Calculations on a Se_O center in monoclinic HfO2 (O sublattice position coordinated by 3 Hf atoms, mean separation 2.08 Å, total spin magnetization 0 μB (charge state +6), 1 μB (charge state +5), metastable state of the +5 defect) with HSE06 hybrid DFT (remark: it has rearranged away from the named sites; one charge is never the lowest (negative U); an unsure charge correction; such energies were too low in their lab check) yield a vertical emission energy for radiative capture of an electron by the defect in charge state +6 of 2.41 eV.
With DD-r2SCAN, we obtain for a F_O center in quartz (O2Si) (P3221) (μ_tot(q = 0) = 1 μB, μ_tot(q = -1) = 0 μB, q = 0 in a metastable atomic configuration) (remark: one charge is never the lowest (negative U); it has rearranged away from the named sites; such values missed their lab check) a vertical emission energy for radiative capture of an electron by the defect in charge state 0 of 0.78 eV, an optical ionization energy (vertical) for electron detrapping from charge -1 of 7.11 eV, a vertical emission energy for radiative capture of a hole by the defect in charge state -1 of 3.48 eV and a vertical optical ionization energy, hole to the valence band, initial charge state 0 of 9.80 eV.